{"formula": "Pd2AlCu", "sg": "Pmmm", "case": "3 + 3 superlattice", "xc": "DFT (r2SCAN)", "mean bond length at the Al site for 8-fold coordination [Å]": 2.626}
{"formula": "Ir2Rh4Al3Ga3", "sg": "No. 47", "case": "(1,1) superlattice", "xc": "DFT (r2SCAN)", "mean bond length at the Al site for 8-fold coordination [Å]": 2.589}